Formula  Space group  System  Method  Result
Pb2HfSnO6  R3m  -  PBEsol  effective mass of electrons 0.35 m0
cubic AlLaNbO6Pb  F-43m  under biaxial strain of -4.5% in the (001) plane  PBE  N(E) within ~0.2 eV of E_F 0.456 states/eV per atom; elastic strain energy 49.34 meV/atom; average of the two in-plane principal stresses (tension taken as positive) -16.02 GPa